First-principles data

When Li₄NCl in R-3m (-3% biaxial strain in the (0001) plane) is calculated with PBEsol, the V/N is 11.7 Å³ per atom. When SnGe6Si in R3m (+1% biaxial strain in the (11-20) plane) is calculated with PET-OMAD-S (machine-learned potential), the V/N is 24.2 Å³ per atom. When Ba₂SrTi₃O₉ in Cmmm is calculated with rigid-ion Morse (force field), the V/N is 12.6 Å³ per atom. When RbLiTa₂O₆ in P4/mmm is calculated with SevenNet-0 (machine-learned potential), the V/N is 13.0 Å³ per atom. When ordered Hg₀.₅Zn₀.₅Te in R3m is calculated with PBE, the V/N is 32.9 Å³ per atom. We ran PBE+D3(BJ) on BiSbTe₃ in R3m and found that its V/N is 32.6 Å³ per atom. When Au₂PTe₃I₂ in Pm (+2% biaxial strain in the (001) plane) is calculated with PBE, the V/N is 31.1 Å³ per atom. When β-HfMo2O8 in C2/c (-2% biaxial strain in the (001) plane) is calculated with SevenNet-0 (machine-learned potential), the V/N is 13.1 Å³ per atom. We ran MACE-MPA-0 (machine-learned potential) on AlGaN2 in Cm and found that its V/N is 11.2 Å³ per atom. When ordered HgS₀.₇₅Se₀.₂₅ in P3m1 is calculated with r2SCAN+SOC, the V/N is 26.6 Å³ per atom. We ran PBE on PdNi₂ in Immm and found that its V/N is 12.5 Å³ per atom. We ran optB88-vdW on AuGaTe2 in P3m1 (+1% biaxial strain in the (0001) plane) and found that its V/N is 33.1 Å³ per atom.